Calculated properties

Task: estimate the PBEsol result for GeNiSi [Pnma].
Answer: density of states within about 0.4 eV of the Fermi level 0.312 states/eV per atom

Q: What does PBEsol give for Pb2CdSnS4 [P4mm]?
A: The volume is 23.9 Å³ per atom.